{"compound": "MgGe₂TeO₆", "space_group": "Fm-3m, no. 225", "method": "PBE", "CBM effective mass [mₑ]": 0.34}